1. RhSn (P213), -1% uniaxial strain along [110]: r2SCAN (remark: doubtful) density of states within about 0.2 eV of the Fermi level 0.228 states/eV per atom
2. TiVSiGe (Pmm2): LDA density of states within about 0.2 eV of the Fermi level 0.676 states/eV per atom
3. NiSnSb2 (R3m): LAK density of states within about 0.2 eV of the Fermi level 0.590 states/eV per atom, mean Fermi velocity 6.007 10⁵ m/s
4. In2AlNSb2 (P3m1), pressure: 2 GPa: LAK density of states within about 0.2 eV of the Fermi level 0.149 states/eV per atom
5. CuO (P42/mmc): r2SCAN density of states within about 0.2 eV of the Fermi level 0.538 states/eV per atom, mean Fermi velocity 3.072 10⁵ m/s
6. D022 TaAl3 (I4/mmm), [110] axis strained by +2%, remaining dimensions unchanged: r2SCAN density of states within about 0.2 eV of the Fermi level 0.137 states/eV per atom, energy relative to the unstrained cell 6.164 meV/atom, uniaxial stress, positive in tension 6.104 GPa
7. IrPdNiSi6 (Imm2): r2SCAN density of states within about 0.2 eV of the Fermi level 0.163 states/eV per atom
8. WTi (P21/m), in the WMo lattice: PBE density of states within about 0.2 eV of the Fermi level 1.178 states/eV per atom, mean Fermi velocity 3.420 10⁵ m/s
9. Ag2NiSn (Pm), (001) biaxial strain, ε_∥ = +2.25%, ε_⊥ = 0: PBEsol density of states within about 0.2 eV of the Fermi level 0.453 states/eV per atom, energy relative to the unstrained cell 12.16 meV/atom, mean in-plane stress, positive in tension 4.981 GPa
10. Ba3Ca3InBiO2 (P-4m2): PBE (remark: doubtful) density of states within about 0.2 eV of the Fermi level 0.230 states/eV per atom
11. MoTe2, sheet, +0.75% uniaxial strain in its plane, at right angles to a shortest lattice vector: LDA density of states within about 0.2 eV of the Fermi level 0.217 states/eV per atom, energy relative to the unstrained cell 0.762 meV/atom, uniaxial stress, positive in tension 0.651 N/m
12. TiPdGe (P-62m): vdW-DF-cx density of states within about 0.2 eV of the Fermi level 0.471 states/eV per atom